Calculated properties

| Formula | Space group | Method | Remark | Result |
|---|---|---|---|---|
| chromium monoarsenide (CrAs) | P63/mmc | DFT-r2SCAN | - | elastic shear modulus 67 GPa; elastic modulus (E) 166 GPa |
| TaSbO5 | Cc | r2SCAN+rVV10 | - | V/N 11.6 Å³ per atom |
| NaZn2InTe4 | I-42m | r2SCAN's bands fitted to HSE06's (with spin-orbit coupling) | - | Eg of the adopted band structure in HSE06 with spin-orbit interaction 1.78 eV |
| Lu3P2Se | P-3m1 | r2SCAN with the coupling to phonons | - | electronic heat capacity coefficient γel (r2SCAN functional) 3.12 mJ/(mol K²) |
| NiPdSn2 | P21/m | DFT-r2SCAN | - | density 9.17 g cm⁻³; energy relative to the most stable decomposition products 42 meV/atom; E_coh 4.13 eV atom⁻¹; electronic density of states at the Fermi level N(EF) 0.38 per eV per atom |
| Pr2Ga2Ge (101) | Immm | DFT-r2SCAN | - | work function Φ 2.67 eV |
| Tl3AsSe4 (011) | Pnma | DFT-r2SCAN | - | surface energy 0.15 J/m² |
| BaTh2S5 | P21/c | Boltzmann equation in r2SCAN+rVV10 | - | proportion of κ_lat due to interband phonon tunnelling at 300 K (r2SCAN with vdW interactions) 9.61 %; κL,max/κL,min at 300 K (r2SCAN, BTE) 1.15; lowest directional κL at 300 K (r2SCAN, phonon BTE) 2.08 W/m-K; mode-averaged phonon linewidth normalized by frequency at 300 K in r2SCAN with van der Waals corrections 1.8 %; r2SCAN BTE lattice thermal conductivity at 300 K, averaged over x, y and z 2.25 W/m-K |
| C14 TiZn2 | P63/mmc | r2SCAN, for the best-conducting or the mean polarisation | above a zero of ε1 at 1.24 eV that is too damped to count | energy ħω_pl of the lowest plasma resonance (highest-conductivity or mean polarisation) 14.45 eV |
| Sc4Sb3Te | Cmmm | r2SCAN+rVV10 | - | K0 72 GPa |
| VS2Br2 | P-1 | r2SCAN+rVV10 | - | maximum local magnetic moment 1.07 μB; net magnetization 0.00 T; energy gain of the FM state over the most stable alternative spin configuration -63 meV per magnetic atom |
| Ba3Mo2O9 | R-3c | r2SCAN+rVV10 | - | V/N 14.4 Å³ per atom |
| MoTeS | P-3m1 | r2SCAN+rVV10 | - | magnetic moment per atom 0.00 μB per atom |
| TbCoGa5 | P4/mmm | DFT-r2SCAN | - | formation enthalpy -0.46 eV atom⁻¹ |
| Sr3Mg2Sb4 | C2/m | r2SCAN+rVV10 | - | bulk resistivity times mean free path, ρ0λ 170.7 10⁻¹⁶ Ω m²; product of bulk resistivity and mean free path along the most favourable axis 103.0 10⁻¹⁶ Ω m²; resistivity–mean free path product along the least favorable axis 895.8 10⁻¹⁶ Ω m²; current spin polarization P (majority minus minority) 0.00 % |
| wurtzite zinc monoselenide | - | DFT-r2SCAN | - | κL along the highest-κ direction at 300 K (r2SCAN, BTE) 17.57 W/m-K |